DFT-r2SCAN predicts that Yb4P2O [I4/mmm] (remark: 4f levels left out) has a calculated minimum direct energy gap of 1.478 eV.
BLYP+D3(BJ) gives Mg₂SnSiAs₄ [I-4] (+1% isotropic strain within the (100) plane) a calculated minimum direct energy gap of 1.099 eV.
DFT-HSE06 gives CsAgF₆ [R-3] a calculated minimum direct energy gap of 3.970 eV.
rev-vdW-DF2 gives LiCdI3 [C2/m] (-1.6% uniaxial strain along [100]) a calculated minimum direct energy gap of 2.283 eV.
GLLB-SC predicts that NaTaI₆ [C2/m] (+2% isotropic strain within the (010) plane) has a calculated minimum direct energy gap of 1.906 eV.
revTPSS gives C7H6FN3O4S2 [P1] (-1.2% biaxial strain in the (001) plane) a calculated minimum direct energy gap of 3.699 eV.
DFT-HSE06 predicts that Ba₂AlGaSn₂H₂ [P3m1] (+1.5% [0001] uniaxial strain) has a calculated minimum direct energy gap of 1.033 eV.
evGW0@PBEsol predicts that Cs2TaOI5 [I4mm] has a calculated minimum direct energy gap of 3.388 eV.
HSE06@PBE gives Hf₃ZrO₈ [P-4m2] (-3% isotropic strain within the (001) plane) a calculated minimum direct energy gap of 6.498 eV.
TPSS predicts that Ga₂Al₅P₄As₃ [R3m] (keeping the In₂Al₅P₄As₃ lattice) has a calculated minimum direct energy gap of 1.410 eV.
GW (G0W0 from r²SCAN) predicts that SO₂ [Aea2] has a calculated minimum direct energy gap of 7.659 eV.
DFT-HSE06 predicts that ScSbGa₂O₆ [R3] (keeping the ScSbIn₂O₆ lattice) has a calculated minimum direct energy gap of 3.426 eV.